compound; symmetry; system; functional; remark; result
Al2Se3; -; (110)-oriented film, about 7 Å thick, with Te for the outermost Se; PBEsol; -; "average nearest-neighbour interatomic distance 2.370 Å; thickness between the outermost atoms 6.867 Å; nearest-neighbor distance between a substituted site and the rest of the film 2.516 Å"
InNp2Pt2(100); P4/mbm, #127; 7.6 Å film; PBEsol; -; "average nearest-neighbour interatomic distance 2.822 Å; vertical distance between the film's topmost and bottommost nuclei 6.072 Å; shortest interatomic distance d_min 2.785 Å"
TaW2Mo4; I4mm; (110) surface, 8.9 Å film; r2SCAN; -; "average nearest-neighbour interatomic distance 2.654 Å; vertical distance between the film's topmost and bottommost nuclei 6.746 Å; shortest interatomic distance d_min 2.617 Å"
Ca2CuGe2(010); C2/m, #12; 6.5 Å film; PBEsol; -; "average nearest-neighbour interatomic distance 2.664 Å; vertical distance between the film's topmost and bottommost nuclei 4.467 Å; shortest interatomic distance d_min 2.407 Å"
Ge2Nb2Ni(100); C2/m, #12; 8.6 Å film; r2SCAN; -; "average nearest-neighbour interatomic distance 2.480 Å; vertical distance between the film's topmost and bottommost nuclei 7.975 Å; shortest interatomic distance d_min 2.296 Å"
CsS3V(100); P-1, #2; 10.3 Å film; PBEsol; -; "average nearest-neighbour interatomic distance 2.401 Å; vertical distance between the film's topmost and bottommost nuclei 8.882 Å; shortest interatomic distance d_min 2.104 Å"
I4In2Sr(100); C2/m, #12; 12.2 Å film; HSE06; -; "average nearest-neighbour interatomic distance 3.257 Å; vertical distance between the film's topmost and bottommost nuclei 10.63 Å; shortest interatomic distance d_min 3.241 Å"
As2HfNi(100); P4/nmm, #129; 9.5 Å film; r2SCAN; -; "average nearest-neighbour interatomic distance 2.494 Å; vertical distance between the film's topmost and bottommost nuclei 8.082 Å; shortest interatomic distance d_min 2.242 Å"
Ni2RhSc3Sn3(10-10); P-62m, #189; 6.3 Å film; r2SCAN; -; "average nearest-neighbour interatomic distance 2.647 Å; vertical distance between the film's topmost and bottommost nuclei 4.727 Å; shortest interatomic distance d_min 2.527 Å"
La2O5Sn(010); Pbam, #55; 9.7 Å film; HSE06; -; "average nearest-neighbour interatomic distance 2.193 Å; vertical distance between the film's topmost and bottommost nuclei 8.341 Å; shortest interatomic distance d_min 2.044 Å"
BaF6V2(11-20); P-31m, #162; 11.0 Å film; HSE06; not the ground state; "average nearest-neighbour interatomic distance 2.108 Å; vertical distance between the film's topmost and bottommost nuclei 10.04 Å; shortest interatomic distance d_min 1.993 Å"
NbRu3; I4/mmm; (100) surface, 5.8 Å film; r2SCAN; -; "average nearest-neighbour interatomic distance 2.657 Å; vertical distance between the film's topmost and bottommost nuclei 3.753 Å; shortest interatomic distance d_min 2.647 Å"
PbTe2(100); I4/mcm, #140; 3.4 Å film; r2SCAN; -; "average nearest-neighbour interatomic distance 2.956 Å; vertical distance between the film's topmost and bottommost nuclei 1.576 Å; shortest interatomic distance d_min 2.828 Å"
NbMo4; Fmmm; (010) surface, 9.0 Å film; r2SCAN; -; "average nearest-neighbour interatomic distance 2.683 Å; vertical distance between the film's topmost and bottommost nuclei 6.859 Å; shortest interatomic distance d_min 2.652 Å"
CoMg4(001); C2/c, #15; 3.9 Å film; PBEsol; -; "average nearest-neighbour interatomic distance 2.485 Å; vertical distance between the film's topmost and bottommost nuclei 2.961 Å; shortest interatomic distance d_min 2.170 Å"
Cs2O6PdTe(11-20); P-3m1, #164; 12.8 Å film; HSE06; -; "average nearest-neighbour interatomic distance 2.172 Å; vertical distance between the film's topmost and bottommost nuclei 11.92 Å; shortest interatomic distance d_min 1.916 Å"
VGaO3; P63/mmc; (10-10) surface, 10.9 Å film; r2SCAN; -; "average nearest-neighbour interatomic distance 1.909 Å; vertical distance between the film's topmost and bottommost nuclei 10.20 Å; shortest interatomic distance d_min 1.791 Å"
HgSe(100); Pmn21, #31; 7.9 Å film; PBEsol; -; "average nearest-neighbour interatomic distance 2.569 Å; vertical distance between the film's topmost and bottommost nuclei 6.824 Å; shortest interatomic distance d_min 2.568 Å"
Ti2RuSi2; -; (100) film, about 9 Å thick (on the ordered crystal's own axes), with Hf for the outermost Ti; PBEsol; -; "average nearest-neighbour interatomic distance 2.478 Å; thickness between the outermost atoms 8.170 Å; nearest-neighbor distance between a substituted site and the rest of the film 2.683 Å"
AgAu8Zn6; -; (0001)-oriented film, about 11 Å thick (on the ordered crystal's own axes), with Ni for the outermost Au; PBEsol; -; "average nearest-neighbour interatomic distance 2.464 Å; thickness between the outermost atoms 7.991 Å; nearest-neighbor distance between a substituted site and the rest of the film 2.358 Å"
Pb4Se2SnTe3(010); C2/m, #12; 6.7 Å film; r2SCAN; -; "average nearest-neighbour interatomic distance 2.929 Å; vertical distance between the film's topmost and bottommost nuclei 4.631 Å; shortest interatomic distance d_min 2.667 Å"
NbS3-I; P-1, #2; nanosheet, 1 layer; HSE06+D3; -; "average nearest-neighbour interatomic distance 2.230 Å; thickness between the outermost atoms 6.185 Å; a-axis lattice constant 4.959 Å; unit-cell edge length b 6.679 Å"
Mg3Y2; P4/mmm; (110) surface, 5.3 Å film; r2SCAN; -; "average nearest-neighbour interatomic distance 3.191 Å; vertical distance between the film's topmost and bottommost nuclei 3.320 Å; shortest interatomic distance d_min 3.134 Å"
TiRu3Al2; P4/mmm; (110) surface, 8.5 Å film; r2SCAN; -; "average nearest-neighbour interatomic distance 2.567 Å; vertical distance between the film's topmost and bottommost nuclei 6.376 Å; shortest interatomic distance d_min 2.552 Å"